Mg₂HgBeS₄ [R3m, No. 160] by GGA-PBEsol => single-crystal elastic constant C13 46.78 GPa, single-crystal elastic constant C33 130.5 GPa, single-crystal elastic constant C44 14.08 GPa, Poisson's ratio from the Hill-averaged bulk and shear moduli 0.369, isotropic aggregate VP 4.762 km s⁻¹, transverse acoustic velocity vT in polycrystalline form 2.172 km s⁻¹